Simulation summary

Ca₄LuB₃O₁₀ [Cm], substitutional Si impurity at the B site (Si_{B}) (site 2 of 2), 1 in 6
functional: TM
remark: doubtful: it includes the strain energy of another functional's geometry
ΔE_sub: 2.1 eV